{"formula": "YIn₅N₆", "sg": "No. 10", "xc": "PET-OMAD-S (machine-learned potential)", "lowest ω_opt(Γ) (< 0 if imaginary) [cm⁻¹]": 100.7}
{"formula": "wurtzite InN", "sg": "P63mc", "case": "+1.5% biaxial strain in the (10-10) plane", "xc": "PBE+D3(BJ)", "lowest ω_opt(Γ) (< 0 if imaginary) [cm⁻¹]": 80.80}
{"formula": "Ta₂C (ditantalum carbide)", "sg": "No. 166", "xc": "PBE", "lowest ω_opt(Γ) (< 0 if imaginary) [cm⁻¹]": 130.3}
{"formula": "coesite (silicon(IV) oxide)", "sg": "No. 15", "case": "(001)-plane biaxial strain: -4.5%", "xc": "PBEsol", "lowest ω_opt(Γ) (< 0 if imaginary) [cm⁻¹]": 84.38}
{"formula": "ordered KBr₀.₅I₀.₅", "sg": "No. 123", "case": "sheared by +6.75% between the [100] and [001] axes", "xc": "PBE", "lowest ω_opt(Γ) (< 0 if imaginary) [cm⁻¹]": 23.67, "⟨ε∞⟩": 3.023}
{"formula": "ordered W₀.₅Mo₀.₅Te₂", "sg": "No. 187", "case": "(0001)-plane biaxial strain: -1.5%", "xc": "rev-vdW-DF2", "lowest ω_opt(Γ) (< 0 if imaginary) [cm⁻¹]": 24.24}
{"formula": "B₃Al₂As₅", "sg": "No. 5", "xc": "PBE", "lowest ω_opt(Γ) (< 0 if imaginary) [cm⁻¹]": 135.2, "⟨ε∞⟩": 11.10, "orientationally averaged refractive index in the long-wavelength limit": 3.332}
{"formula": "PbSnSe₂", "sg": "No. 166", "xc": "LAK", "lowest ω_opt(Γ) (< 0 if imaginary) [cm⁻¹]": -80.85}
{"formula": "cubic argentous oxide", "case": "(110)-plane biaxial strain: -0.8%", "xc": "MACE-MPA-0+D3(BJ) (machine-learned potential)", "lowest ω_opt(Γ) (< 0 if imaginary) [cm⁻¹]": 25.92}
{"formula": "CuAu-ordered Al₀.₅Ga₀.₅N", "sg": "No. 115", "xc": "r2SCAN+D3(BJ)", "lowest ω_opt(Γ) (< 0 if imaginary) [cm⁻¹]": 264.2}
{"formula": "WNbSiGe", "sg": "No. 25", "xc": "PET-OMAD-S (machine-learned potential)", "lowest ω_opt(Γ) (< 0 if imaginary) [cm⁻¹]": 84.17}
{"formula": "Na2TaNbS6", "sg": "Fm-3m", "xc": "PBE", "lowest ω_opt(Γ) (< 0 if imaginary) [cm⁻¹]": -96.51}